According to r2SCAN with independent particles and HSE06's gap, at 589 nm, CaAuO₂ in No. 64 has a Δn at 589 nm (for hν < direct Eg) of 0.985 and a real part of the refractive index at 589 nm (provided the direct gap exceeds the photon energy) of 2.81.

At the r2SCAN with independent particles and G0W0's gap, at 589 nm level, zinc-blende GeSi shows a Δn at 589 nm (for hν < direct Eg) of 0.000 and a real part of the refractive index at 589 nm (provided the direct gap exceeds the photon energy) of 3.96.

According to r2SCAN with independent particles and HSE06's gap, at 589 nm, LaTcO₅ in No. 9 has a Δn at 589 nm (for hν < direct Eg) of 0.442 and a real part of the refractive index at 589 nm (provided the direct gap exceeds the photon energy) of 2.49.

At the r2SCAN with independent particles and HSE06's gap, at 589 nm level, Ga₂Ti₆O₁₃ in No. 12 shows a Δn at 589 nm (for hν < direct Eg) of 0.055 and a real part of the refractive index at 589 nm (provided the direct gap exceeds the photon energy) of 2.44.

According to r2SCAN+rVV10 with independent particles and HSE06's gap, at 589 nm, Zn2SnSeSCl4 in Pmm2 has a Δn at 589 nm (for hν < direct Eg) of 0.030 and a real part of the refractive index at 589 nm (provided the direct gap exceeds the photon energy) of 2.13.

At the r2SCAN with independent particles and HSE06's gap, at 589 nm level, In2WO4 in P-3m1 shows a Δn at 589 nm (for hν < direct Eg) of 0.156 and a real part of the refractive index at 589 nm (provided the direct gap exceeds the photon energy) of 2.29.

According to r2SCAN with independent particles and HSE06's gap, at 589 nm, Ca₂IrNbO₆ in No. 14 has a Δn at 589 nm (for hν < direct Eg) of 0.079 and a real part of the refractive index at 589 nm (provided the direct gap exceeds the photon energy) of 2.59.

According to r2SCAN with independent particles and HSE06's gap, at 589 nm, ZnSn₂O₃ in No. 36 has a Δn at 589 nm (for hν < direct Eg) of 0.055 and a real part of the refractive index at 589 nm (provided the direct gap exceeds the photon energy) of 2.37.

At the r2SCAN+rVV10 with independent particles and HSE06's gap, at 589 nm level, Zn7Al2O14H14Br6F4 in P-1 shows a Δn at 589 nm (for hν < direct Eg) of 1.133.

According to r2SCAN with independent particles and HSE06's gap, at 589 nm, CaZr₂O₅ in No. 14 has a Δn at 589 nm (for hν < direct Eg) of 0.034 and a real part of the refractive index at 589 nm (provided the direct gap exceeds the photon energy) of 2.15.

According to r2SCAN with independent particles and HSE06's gap, at 589 nm, Pb₄La₂O₇ in No. 2 has a Δn at 589 nm (for hν < direct Eg) of 0.058 and a real part of the refractive index at 589 nm (provided the direct gap exceeds the photon energy) of 2.29.

At the r2SCAN with independent particles and HSE06's gap, at 589 nm level, Sr2PdO3 in Immm shows a Δn at 589 nm (for hν < direct Eg) of 0.227 and a real part of the refractive index at 589 nm (provided the direct gap exceeds the photon energy) of 2.23.